We ran PBEsol on ordered Si₀.₅Ge₀.₅N (Pmn2₁) and found that its ε(0) is 9.6.